According to rev-vdW-DF2, cyclo-CCCCCHCH/Ti5Si3(0001) (Si/Ti termination) (remark: the program warned about an electronic state) has a closest C(ads)–Ti(surf) contact of 2.01 Å, a closest C(ads)–Si(surf) contact of 1.92 Å, a longest carbon-carbon bond length in the adsorbate of 1.45 Å and a C–H bond distance in the adsorbate of 1.09 Å.
At the r2SCAN molecular dynamics level, the recoil ejection of O from the surface of reconstructed bare monoclinic HfO2(001) (kick along the outward normal to the O atom, which has 4 O-Hf bonds to the surface and lies 2.13 Å below the highest atom, 1.06 nm² cell at 0 K, one trajectory after a recoil of 13.89 eV) shows an elevation of O relative to its starting height at an elapsed time of 39.92 fs of 3.53 Å, an elevation of O relative to its starting height at an elapsed time of 50.64 fs of 4.03 Å, an elevation of O relative to its starting height at an elapsed time of 63.73 fs of 4.52 Å and an elevation of O relative to its starting height at an elapsed time of 79.03 fs of 5.01 Å.
At the r2SCAN+rVV10 level, the etch step CCl4(g) → CCl3 (on 1 Sr) + Cl (on 2 Sr), where the CCl3 is held only through its Cl, with no bond from its C to the surface (CCl4 breaking its C-Cl bond) on tetragonal SrTiO3(001) exposing a bare SrO surface plane (1.21 nm² cell) (remark: not checked against measurements; a structure isn't fully relaxed; the path was followed in a higher electronic state) shows a ΔE‡ relative to the adsorbed state of 1.12 eV, a transition state energy with respect to the separated reactants of 0.38 eV, a barrier height for the reverse reaction of 0.10 eV and an overall activation barrier (maximum energy increase from any state to a subsequent one) of 1.12 eV.
At the r2SCAN level, ZnTe (F-43m) with N on 1.56% of the Te sites (2.8×10²⁰ cm⁻³) (periodic array of neutral dopants, at the undoped r2SCAN+rVV10 lattice, no spin-orbit coupling) (remark: not checked against measurements) shows a depth of the Fermi level below the VBM of 0.094 eV and an E_CBM − EF of 1.633 eV.